[PBEsol] BeCu2Cl4 (space group I-42m, No. 121): effective mass of electrons = 0.35 m₀
[r2SCAN] KLiCdTe2 (space group P3m1): effective mass of electrons = 0.16 m₀
[PBEsol] GaB2P2Sb (space group P3m1) (remark: doubtful: the gap is so narrow that the bands may be inverted): effective mass of electrons = 0.32 m₀
[MGGAC] BAlIn2N3P (space group Amm2, No. 38): effective mass of electrons = 0.20 m₀
[GAM] RbIrSe2 (space group R-3m, No. 166): effective mass of electrons = 0.31 m₀
[r2SCAN] MgCd3SeS3 (space group R3m, No. 160): effective mass of electrons = 0.18 m₀
[r²SCAN+D3(BJ)] ZnCdAl2Ga2O8 (space group C2/m): effective mass of electrons = 0.29 m₀
[SOGGA] BeMg3Se4 (space group R3m, No. 160): effective mass of electrons = 0.19 m₀
[HISS] BeZnGe2As4 (space group I-4, No. 82): effective mass of electrons = 0.22 m₀
[r²SCAN+D3(BJ)] InAl4Sb5 (space group I-4, No. 82) (remark: doubtful): effective mass of electrons = 0.18 m₀
[PBEsol] Cd3HgF8 (space group Pm, No. 6): effective mass of electrons = 0.31 m₀
[r2SCAN] SrSnSe2 (space group Cm): effective mass of electrons = 0.22 m₀
[r²SCAN+D3(BJ)-ATM] K2YO6Br (space group Fm-3m, No. 225): effective mass of electrons = 0.56 m₀
[PBEsol] Li2SrOsO6 (space group Fm-3m, No. 225) (remark: doubtful): effective mass of electrons = 0.72 m₀
[rVV10] HfZr2S3Se3 (space group P3m1): effective mass of electrons = 0.60 m₀
[PBEsol] Ag3TiF7 (space group R3m): effective mass of electrons = 0.64 m₀
[PBEsol] RbNbS2 (space group P-6m2, No. 187): effective mass of electrons = 0.78 m₀
[PBEsol+D3(BJ)] MgCdZn2O4 (space group I-4m2, No. 119) (remark: doubtful: the gap is so narrow that the bands may be inverted): effective mass of electrons = 0.19 m₀
[PBEsol] Ag2AlGaO4 (space group P-6m2, No. 187), 2/2 SL: effective mass of electrons = 0.45 m₀
[r2SCAN] Tl2WO4 (space group I-42m, No. 121): effective mass of electrons = 0.60 m₀
[r2SCAN] KRbSrCd2S4 (space group Cm, No. 8): effective mass of electrons = 0.30 m₀
[mTASK] CdZn4O5 (space group I-4m2, No. 119): effective mass of electrons = 0.22 m₀
[PBEsol+D3(BJ)] SrCa3Ge2O8 (space group Pm, No. 6): effective mass of electrons = 0.38 m₀
[HSE06] RbAgTiF6 (space group P312, No. 149) (remark: doubtful): effective mass of electrons = 4.06 m₀
[PBEsol] AgNaSn2Br6 (space group R3): effective mass of electrons = 0.68 m₀
[GLLB-SC] HfTeH2 (space group R3m, No. 160): effective mass of electrons = 0.31 m₀
[HSE06] MgZn3Te3Se (space group Amm2, No. 38): effective mass of electrons = 0.14 m₀
[r2SCAN] RbKNaAs (space group F-43m, No. 216): effective mass of electrons = 0.14 m₀
[mBEEF] RbKAuBi (space group Ama2, No. 40): effective mass of electrons = 0.24 m₀
[HISS+SOC] Sn3Si3N8 (space group R-3m, No. 166): effective mass of electrons = 0.29 m₀
[PBEsol] AlNbO4 (space group I41md): effective mass of electrons = 1.61 m₀
[r2SCAN] SnPt3O8 (space group C2/m): effective mass of electrons = 1.38 m₀